Crystal  Space group  Case  Theory  Remark  Highest zone-center phonon frequency [cm⁻¹]
TlInZnSiTe4  I222  +1.5% uniaxial strain along [100], other dimensions held  SevenNet-l3i5 (machine-learned potential)  without LO-TO splitting  326